Simulation summary

Tl2LaPuS4 in P2/m | r2SCAN+rVV10 | average volume of thallium atoms by Bader partitioning: 30.9 Å3 | average volume of lanthanum atoms by Bader partitioning: 21.1 Å3 | average volume of plutonium atoms by Bader partitioning: 20.8 Å3 | average volume of sulfur atoms by Bader partitioning: 29.9 Å3
triclinic C15H17NO4 in P-1 | r2SCAN + spin-orbit coupling | valence-band spin splitting: 0.00 meV | valence-band spin-splitting coefficient α: 0.00 eV Å | spin-orbit-induced spin splitting in the conduction band: 0.00 meV | CB spin-splitting coefficient α: 0.00 eV Å
tetragonal Zn12CuTi3 in P4/mmm | DFT (r2SCAN) (remark: metallic, and in good metals electrons carry most of the heat) | bulk/shear modulus ratio: 1.83 | longitudinal sound velocity: 5.19 km/s | transverse sound velocity: 2.92 km/s | mean sound velocity v_m: 3.24 km/s | Debye temperature θ_D: 399 K | lower limit of lattice thermal conductivity: 1.0 W/mK
monoclinic C13H15O4P in P21 | hybrid DFT (HSE06) | calculated VBM–CBM gap: 3.83 eV
triclinic Mo4WFe5Sr10O30 in P-1 | r2SCAN+U | E above hull: 1 meV per atom | theoretical density: 5.91 g/cc
Rb2CuRhBr6 in P-3m1 | r2SCAN+rVV10 | E above hull: 19 meV per atom | cohesive energy (E_coh): 3.15 eV atom⁻¹ | theoretical density: 4.82 g/cc
trigonal Mg3Ge2O9H4 in P31m | r2SCAN+rVV10 shifted to the HSE06 gap | zero-frequency electronic refractive index: 1.61 | high-frequency dielectric constant ε_∞: 2.58 | RI at 589 nm: 1.62 | Δn (long-wavelength limit): 0.042 | Δn at 589 nm: 0.042 | Abbe number V_d: 56
cubic cerium sesquicarbide in I-43d | DFT (r2SCAN) | elastic shear modulus: 74.5 GPa | E: 186 GPa | Poisson ratio: 0.25 | theoretical density: 7.08 g/cc | modulus of hydrostatic compression: 122 GPa | elastic anisotropy index Aᵁ: 0.00 [measured: density = 6.97 g/cm³]